Simulation summary

## clean (110) facet of W, reaction [O]* + Mo(CO)6 → [O]Mo(CO)5* + CO at a full inhibitor layer of CF3COOH (bound by CF3COOH → C2OF3* + O* + ½ H2; 3.4 per nm²), less one molecule per cell,, 1.48 nm² periodic slab, gas held at 10 Pa
transition-state theory on r²SCAN+rVV10 results
remark: not checked against measurements; an upper limit; with estimated vibrations
log10 γ (γ = reaction probability per collision) at 250 °C: 0.0

## clean (110) facet of Mo, reaction MoO2Cl2 → MoO2Cl* + Cl* at a full inhibitor layer of benzenethiol (bound by PhSH → C6H5* + S* + ½ H2; 2.0 per nm²), 1.54 nm² periodic slab, gas held at 10 Pa
transition-state theory on r²SCAN+rVV10 results
remark: not checked against measurements; an upper limit; with estimated vibrations
log10 γ (γ = reaction probability per collision) at 400 °C: 0.0

## gas-phase reaction MoO2Br2 + SiCl(OSiH3)3 → MoO2BrCl + SiBr(OSiH3)3, second reactant: a molecular model of a chloride; surface modeled: silica
transition-state theory with Eckart tunneling on ωB97M-V//ωB97X-D3(BJ) results
remark: not checked against measurements
log10 of the fraction of collisions leading to reaction at 100 °C (high-pressure limit): -23.9
log10 of the fraction of collisions leading to reaction at 200 °C (high-pressure limit): -20.6
log10 of the fraction of collisions leading to reaction at 300 °C (high-pressure limit): -18.4
log10 of the fraction of collisions leading to reaction at 400 °C (high-pressure limit): -16.7

## hydroxylated m-ZrO2(-111) with 4.5 bridging OH/nm², reaction [C4H9S]* + Hf(NMe2)4 → NMe2* + [C4H9S]Hf(NMe2)3 (Hf(NMe2)4 = tetrakis(dimethylamido)hafnium) at a full inhibitor layer of butanethiol (bound by BuSH + OH* → C4H9S* + H2O; 3.0 per nm²), 1.33 nm² periodic slab, gas held at 10 Pa
transition-state theory on HSE06-D3(BJ)//r²SCAN+rVV10 results
remark: not checked against measurements; no saddle was found; the products lie above the transition state; with estimated vibrations
log10 γ (γ = reaction probability per collision) at 250 °C: -8.4

## amorphous TiO2 surface with an OH density of 4.1 nm⁻², reaction [C2H5O]* + Ru(EtCp)2 → EtCp* + [C2H5O]Ru(EtCp) (Ru(EtCp)2 = bis(ethylcyclopentadienyl)ruthenium) at a full inhibitor layer of ethanol (bound by EtOH + OH* → C2H5O* + H2O; 4.1 per nm²), 1.46 nm² periodic slab, gas held at 10 Pa
transition-state theory on rev-vdW-DF2//r²SCAN+rVV10 results
remark: not checked against measurements; no saddle was found; one patch of a glass that a learned potential made; the products lie above the transition state; with estimated vibrations
log10 γ (γ = reaction probability per collision) at 250 °C: -24.0

## gas-phase protolysis CoCp2 + CH3OH → Co(CH3O)Cp + CpH
transition-state theory with Eckart tunneling on ωB97M-V//ωB97X-D3(BJ) results
remark: this method missed its lab check on rates; needs a change of spin, so may be far slower
log10 of the reaction probability per collision (100 °C, quartet path, high-pressure limit): -13.7
log10 of the reaction probability per collision (200 °C, quartet path, high-pressure limit): -11.6
log10 of the reaction probability per collision (300 °C, quartet path, high-pressure limit): -10.2
log10 of the reaction probability per collision (400 °C, quartet path, high-pressure limit): -9.2

## clean TiN(100) surface, reaction [C4H9S]* + WF6 → F* + [C4H9S]WF5 at a full inhibitor layer of butanethiol (bound by BuSH → C4H9S* + ½ H2; 5.6 per nm²), 1.78 nm² periodic slab, gas held at 10 Pa
transition-state theory on r²SCAN+rVV10 results
remark: not checked against measurements; from a constrained structure, not a true saddle; the constraint may raise the top; the reference layer relaxed to a lower form; the top may be a constrained point on the way into the layer; with estimated vibrations
log10 γ (γ = reaction probability per collision) at 400 °C: -13.8

## gas-phase protolysis Ru(C2H5)Cp(CO)2 + HCOOH → Ru(C2H5)(HCOO)(CO)2 + CpH
transition-state theory with Eckart tunneling on ωB97M-V//ωB97X-D3(BJ) (ωB97X-V for some structures) results
remark: this method missed its lab check on rates
log10 of the fraction of collisions leading to reaction at 100 °C (high-pressure limit): -25.1
log10 of the fraction of collisions leading to reaction at 200 °C (high-pressure limit): -21.1
log10 of the fraction of collisions leading to reaction at 300 °C (high-pressure limit): -18.5
log10 of the fraction of collisions leading to reaction at 400 °C (high-pressure limit): -16.6

## gas-phase reaction Hf(CH3O)3Cp + Si(NH2)4 → Hf(NHSi(NH2)3)(CH3O)2Cp + CH3OH, second reactant: a molecular model of an amino group; surface modeled: silicon nitride
transition-state theory with Eckart tunneling on ωB97M-V//ωB97X-D3(BJ) results
remark: not checked against measurements; another of the model's groups binds in the highest saddle, which may lie too low; overstated, as the saddle lies below the reactants
log10 of the fraction of collisions leading to reaction at 100 °C (high-pressure limit): -7.6
log10 of the fraction of collisions leading to reaction at 200 °C (high-pressure limit): -7.6
log10 of the fraction of collisions leading to reaction at 300 °C (high-pressure limit): -7.5
log10 of the fraction of collisions leading to reaction at 400 °C (high-pressure limit): -7.4

## amorphous SiO2 with 4.1 OH per nm², carrying the product of O-H* + MoO2Br2 → O-MoO2Br* + HBr, reaction MoO2Br* + H2 → MoHO2* + HBr, 1.45 nm² cell, gas at 10 Pa
transition-state theory on optB88-vdW//r²SCAN+rVV10 results
remark: not checked against measurements; no saddle was found; one patch of a glass that a learned potential made; the reference surface relaxed to a lower form; the slab has a lower form
log10 γ (γ = reaction probability per collision) at 250 °C: -13.7

## amorphous HfO2 surface with an OH density of 6.7 nm⁻², reaction OH* + CF3COOH → O2CCF3* + H2O, 1.19 nm² periodic slab, gas held at 10 Pa
transition-state theory on HSE06-D3(BJ)//r²SCAN+rVV10 results
remark: r2SCAN+rVV10 missed its lab check on sticking probabilities; an upper limit; no saddle was found; one patch of a glass that a learned potential made; with estimated vibrations
log10 γ (γ = reaction probability per collision) at 250 °C: 0.0

## silylation channel of the gas-phase TaBr5 + SiH4 reaction leading to Ta(SiH3)Br4 + HBr
transition-state theory with Eckart tunneling on ωB97M-V//ωB97X-D3(BJ) results
remark: not checked against measurements
log10 of the fraction of collisions leading to reaction at 100 °C (high-pressure limit): -22.0
log10 of the fraction of collisions leading to reaction at 200 °C (high-pressure limit): -18.0
log10 of the fraction of collisions leading to reaction at 300 °C (high-pressure limit): -15.4
log10 of the fraction of collisions leading to reaction at 400 °C (high-pressure limit): -13.5

## gas-phase protolysis Cu(acac)2 + HI → Cu(acac)I + Hacac, Hacac: acetylacetone (enol), acac: acetylacetonate
transition-state theory with Eckart tunneling on ωB97M-V//ωB97X-D3(BJ) results
remark: this method missed its lab check on rates; overstated, as the saddle lies below the reactants
log10 of the fraction of collisions leading to reaction at 100 °C (high-pressure limit): -4.3
log10 of the fraction of collisions leading to reaction at 200 °C (high-pressure limit): -4.3
log10 of the fraction of collisions leading to reaction at 300 °C (high-pressure limit): -4.4
log10 of the fraction of collisions leading to reaction at 400 °C (high-pressure limit): -4.4

## Nb(CH3)3Cl2 + HCl → Nb(CH3)2Cl3 + CH4 (gas-phase protonolysis)
transition-state theory with Eckart tunneling on ωB97M-V//ωB97X-D3(BJ) results
remark: this method missed its lab check on rates
log10 of the fraction of collisions leading to reaction at 100 °C (high-pressure limit): -10.2
log10 of the fraction of collisions leading to reaction at 200 °C (high-pressure limit): -8.9
log10 of the fraction of collisions leading to reaction at 300 °C (high-pressure limit): -8.0
log10 of the fraction of collisions leading to reaction at 400 °C (high-pressure limit): -7.4

## a-Si3N4 slab terminated by NH2 (4.3 nm⁻²) and NH (4.3 nm⁻²), reaction N-H* + PCl3 → N-PCl2* + HCl, 1.16 nm² periodic slab, gas held at 10 Pa
transition-state theory on ωB97M-V//r²SCAN+rVV10 results
remark: r2SCAN+rVV10 missed its lab check on sticking probabilities; its edge-sharing tetrahedra may be unusually reactive; one patch of a glass that a learned potential made; the slab has a lower form
log10 γ (γ = reaction probability per collision) at 250 °C: -1.6

## MoO2Cl2 + Si2H6 → MoH(O)2Cl + SiH3SiH2Cl (gas-phase ligand exchange)
transition-state theory with Eckart tunneling on ωB97M-V//ωB97X-D3(BJ) results
remark: not checked against measurements
log10 of the fraction of collisions leading to reaction at 100 °C (high-pressure limit): -20.2
log10 of the fraction of collisions leading to reaction at 200 °C (high-pressure limit): -17.0
log10 of the fraction of collisions leading to reaction at 300 °C (high-pressure limit): -14.9
log10 of the fraction of collisions leading to reaction at 400 °C (high-pressure limit): -13.4